rev-vdW-DF2 predicts that SiHN(C(CH3)(NCH(CH3)2))(CH(CH3)2) adsorbed on Ni/Si-terminated NiSi(111) (remark: the surface itself rearranges) has a Si-H bond length within the adsorbate of 1.55 Å.